Calculated properties

VSe2 (space group P-3m1) by DFT (PBEsol) -> ΔHf -0.73 eV/atom
monoclinic CuSe2Br (space group P2_1/c, #14) by r2SCAN+rVV10 -> electron density-of-states effective mass 1.29 m₀, electron effective mass in the lightest direction 0.70 m₀, heaviest principal electron mass 3.72 m₀, vertical energy gap from the conduction band edge to the next band up 0.50 eV, hole density-of-states effective mass 3.14 m₀, hole effective mass in the lightest direction 0.91 m₀
tetragonal ZnSb2 (space group I4_1/amd, #141) by r2SCAN+rVV10 -> D_calc 5.72 g/cc, ΔE vs. competing phases 17 meV atom⁻¹, atomization energy per atom 2.46 eV/atom, density of states at the Fermi level 0.07 per eV per atom
YTi2O5F (space group P21/m) by r2SCAN meta-GGA -> cell volume per atom 12.4 Å³ per atom
rhombohedral Y5C3 (space group R-3m, #166) by r2SCAN+rVV10 -> width of the photon-energy interval showing hyperbolic behaviour 0.00 eV, CIELAB chroma C*ab 6, color coordinate L* 68, a* -3, color coordinate b* 5, minimum ħω_p over polarizations 0.88 eV
monoclinic Cs2Ra2SnTe (space group P2_1/m, #11) by r2SCAN meta-GGA -> D_calc 5.19 g/cc, ΔE vs. competing phases 42 meV atom⁻¹, atomization energy per atom 2.53 eV/atom
Y2O3 (space group R-3c), temperature: 300 by r2SCAN meta-GGA -> r2SCAN-BTE phonon thermal conductivity at 300 K, maximised over all directions 13.73 W/m-K, 300 K lattice thermal conductivity (LTC) in the lowest-κ direction from r2SCAN Boltzmann transport calculations 12.58 W/m-K, ratio of largest to smallest principal lattice thermal conductivity at 300 K from the phonon Boltzmann equation at the r²SCAN level 1.09, average LTC at 300 K excluding isotope scattering, from r2SCAN Boltzmann transport calculations 13.35 W/m-K, mean ratio of phonon line width to phonon frequency at 300 K (DFT-BTE, r2SCAN) 1.6 %, fraction of the phonon thermal conductivity carried by interband tunneling at 300 K (r2SCAN BTE) 2 %
tetragonal Li2TmTl5 (space group P4/mmm, #123), compare: mixture by PBE against the same mixture -> formation energy from competing phases (GGA-PBE) 30 meV atom⁻¹